First-principles data

PET-OMat-S (machine-learned potential) run on GdYP₂ (R-3m, rhombohedral), +1.2% biaxial strain in the (0001) plane finished: strain energy = 2.912 meV atom⁻¹, direction-averaged in-plane stress σ_ip (positive for tension) = 1.663 GPa